DFT results

## bare Ru(0001), surface Ru atom (bonded to 9 Ru, and to Cl of the adsorbate; level with the adsorbate-free surface's top heavy atom; one of 9 alike) beside the adsorbed product of the step MoCl3* → MoCl2* + Cl* (earlier: MoCl5 dissociates at its bond to Cl, then the fragment gives Cl to the face), coverage 0.99 per nm²
r2SCAN+rVV10 results
remark: the product may have lower forms
minimum Ru–Ru bond length: 2.56 Å
largest bond length d(Ru–Ru): 2.74 Å
Ru–Cl bond length to the adsorbate: 2.45 Å